r2SCAN on r2SCAN+rVV10 geometries run on fluorinated bixbyite Y2O3(111), with 3.1 bridging F per nm², surface Y atom (bonded to 5 O, and to O of the adsorbate; 1.4 Å below the adsorbate-free surface's top heavy atom; one of 3 alike) beside reacted HCOOH (split into CHO2 (on Y) and H (on O)), coverage 0.52 per nm² (remark: other products may be lower) finished: net Bader charge of the yttrium atom in the ground state = 2.23 e, Bader charge of Y with the core hole (hole charge included) = 2.56 e
r²SCAN run on cubic ZrN (Fm-3m), vacancy-mediated migration of yttrium, substitutional on the Zr site, paired with V_Zr finished: net atomic charge of Y from Bader analysis, lowest-energy state = 1.80 e, magnetic moment of Y in the lowest-energy state = 0 Bohr magnetons, ΔV_rel (ground state) = 0.9 Å3, minimum Y-N distance in the ground state = 2.35 Å
r²SCAN run on orthorhombic TiSi2 (Cmcm), yttrium atom occupying a titanium lattice site (Y_Ti) finished: QTAIM atomic charge q(Y) = 1.33 e, magnetic moment on the Y atom = 0 Bohr magnetons, Ω_rel = 15.0 Å3, shortest yttrium-silicon distance = 2.68 Å, shortest yttrium-titanium distance = 3.30 Å
r²SCAN run on RhSi (Pnma), Y on Si's site finished: QTAIM atomic charge q(Y) = 1.62 e, magnetic moment on the Y atom = 0 Bohr magnetons, Ω_rel = 14.7 Å3, shortest yttrium-rhodium distance = 2.62 Å, shortest yttrium-silicon distance = 2.89 Å
r²SCAN run on orthorhombic Mo2C (Pbcn), yttrium atom occupying a molybdenum lattice site (Y_Mo) finished: QTAIM atomic charge q(Y) = 1.55 e, magnetic moment on the Y atom = 0 Bohr magnetons, Ω_rel = 8.9 Å3, shortest yttrium-carbon distance = 2.28 Å, shortest yttrium-molybdenum distance = 2.93 Å
r²SCAN run on tetragonal ZrSiO4 (I41/amd), defect pair of an yttrium atom occupying a zirconium lattice site and an interstitial hydrogen atom (Y_Zr–H_i), charge 0, atom: Y with 8 O at 2.20 to 2.52 Å, part of the defect finished: net Bader charge on Y in the ground state = 2.30 e